Computed values

We ran r2SCAN on Mo2Ru2CoIrSi6 [Fmm2] and found that its electronic DOS in a window of about ±0.4 eV centered on the Fermi energy is 0.423 states/eV per atom.
We ran r2SCAN+SOC on ordered ZrNbSi0.25Ge0.75 [I4mm] and found that its electronic DOS in a window of about ±0.4 eV centered on the Fermi energy is 0.453 states/eV per atom.
When TaMo3 [Immm] is calculated with r2SCAN, the electronic DOS in a window of about ±0.4 eV centered on the Fermi energy is 0.485 states/eV per atom and the Γ-point frequency of the computational cell's topmost phonon branch is 260.8 1/cm.
We ran vdW-DF2 on Lu2Pt2Ga [C2/m] and found that its electronic DOS in a window of about ±0.4 eV centered on the Fermi energy is 0.628 states/eV per atom.
We ran BEEF-vdW on HfZr2Ti3Nb3Ga3 [Cmm2] and found that its electronic DOS in a window of about ±0.4 eV centered on the Fermi energy is 1.109 states/eV per atom and its mixing energy relative to HfTiNbGa and ZrTiNbGa in the P4mm structure is 0.336 meV/atom.
When CoRhAs2 [Pmn21] is calculated with r2SCAN+rVV10, the electronic DOS in a window of about ±0.4 eV centered on the Fermi energy is 0.510 states/eV per atom and the mixing energy relative to RhAs and CoAs in the Pnma structure is 43.39 meV/atom.
We ran LAK on Ni10SnSb [C2/m] and found that its electronic DOS in a window of about ±0.4 eV centered on the Fermi energy is 1.292 states/eV per atom.
We ran r2SCAN on Ca3La3AlGa2Si3 [C2] and found that its electronic DOS in a window of about ±0.4 eV centered on the Fermi energy is 0.476 states/eV per atom.
We ran AM05 on ordered BaSrZn0.5Cd0.5 [Amm2] and found that its electronic DOS in a window of about ±0.4 eV centered on the Fermi energy is 0.961 states/eV per atom.
We ran rVV10 on V3MoS5Se3 [P3m1] and found that its electronic DOS in a window of about ±0.4 eV centered on the Fermi energy is 0.341 states/eV per atom, its DOS spin polarization near EF is -36.23 %, its polycrystalline shear modulus in the Voigt-Reuss-Hill approximation is 26.07 GPa, its VRH-averaged elastic modulus E is 66.56 GPa, its elastic stiffness coefficient c11 is 160.8 GPa and its elastic stiffness coefficient c12 is 49.93 GPa.
We ran LDA (VWN) on Nb2Au3 [Fmmm] and found that its electronic DOS in a window of about ±0.4 eV centered on the Fermi energy is 0.745 states/eV per atom.
When Zr3C2S [P63/mmc] is calculated with OFR2, the electronic DOS in a window of about ±0.4 eV centered on the Fermi energy is 0.221 states/eV per atom.